CoInSc2 (P4/mmm) by r2SCAN (remark: the magnetic order is undecided) → magnetization M 0.25 μ_B/atom
Rh6Ti5V (Immm) by r2SCAN → magnetization M 0.00 μ_B/atom
ScHf2Sn (Cmcm) by r2SCAN → magnetization M 0.00 μ_B/atom
MgNi4O6 (Cmcm) by r2SCAN → magnetization M 0.00 μ_B/atom